Calculated properties

1. amorphous InGaZnO<sub>4</sub> with a low mass density of 5.53 g cm⁻³, O atom (bonded to 3 In and 1 Zn at 2.08 to 2.18 Å), quenched sample no. 5, free of defects: HSE06 on r²SCAN geometries (remark: such values missed their lab check; a learned potential made the glass) quadrupole coupling C_Q of ¹⁷O 1.59 MHz